Simulation summary

formula	symmetry	system	functional	result
alpha-ZrPt	-	-	DFT-LDA	density 12.98 g/cm³; states at Fermi level 0.39 per eV per atom
Mg2Mn2CrO8	Cm, No. 8	-	r²SCAN+U	formation energy -2.2 eV/atom
Ba3FeRuO7	I4mm, No. 107	-	r²SCAN+U	largest atomic moment 3.83 μB; magnetisation 0.00 T; size of the spin polarisation at Fermi level 0.0 %; lead of parallel spins over the best other order -35 meV per magnetic atom
Rb4TiTe4	I-42m, No. 121	-	r²SCAN+rVV10	volume 54 Å³/atom
NaVN2	Pna21	-	r²SCAN	net magnetic moment 0.0 μB/atom
Fe2O(SO4)F2	Ima2, No. 46	-	GGA-PBE	net magnetic moment 0.0 μB/atom
BiMgO2Cl(001)	P2_1/m, No. 11	-	r²SCAN+rVV10	ionization energy 7.3 eV
elpasolite K2NaNiF6	-	bands: r2scan	r²SCAN	width W of the frontier d bands 0.33 eV; strongest hopping in the frontier d bands 0.031 eV; spread of the frontier d orbitals' levels 0.00 eV
Cr2MnB2	P4/mbm, No. 127	-	GGA-PBE	formation energy -0.4 eV/atom
CuVBr4	P-1, No. 2	-	r²SCAN+U+rVV10	energy above competing phases 29 meV/atom
Ag2MnV2O8	Cm, No. 8	-	r²SCAN+U	density 4.88 g/cm³; energy above competing phases 31 meV/atom
K2H2S3O11	C2, No. 5	-	r²SCAN+rVV10	calculated band gap 6.1 eV